Calculated properties

Calculations on the etch step (*O)SiF3 + H2O(g) → *OH + SiF3(OH)(g) (H2O breaking the last Si-O back bond; once the site has reacted with 2 HF) on amorphous SiO2 with 4.1 OH per nm² (at a site where one Si atom starts bonded to F at 1.57, F at 1.57, F at 1.57, O at 1.59 Å, 1.45 nm² cell) with r2SCAN+rVV10 (remark: not checked against measurements; one patch of a glass that a learned potential made; one site of one small amorphous model; the surface is metastable, as it has a lower form) yield a ΔE_ads before reaction (negative if bound) of -0.86 eV, a reaction energy from the separated reactants to the separated products of 0.29 eV, a ΔE (separated reactants → separated products, best site) of 0.24 eV, a reaction energy before product desorption, relative to the separated reactants of -0.39 eV and a product desorption energy of 0.68 eV.